Calculated properties

We ran LAK on r2SCAN geometries on a Ga atom (bonded to 5 O at 1.87 to 2.13 Å) in amorphous InGaZnO4 (cooled at 3 K/ps) (defect-free, quenched sample 8) (remark: such values missed their lab check; a learned potential made the glass) and found that its quadrupole coupling C_Q of ⁷¹Ga is 12.7 MHz.